Computed values

## ZrTiSi [I4/mmm]
DFT-PBEsol results
remark: without LO-TO splitting
highest Γ-point phonon frequency: 345 cm-1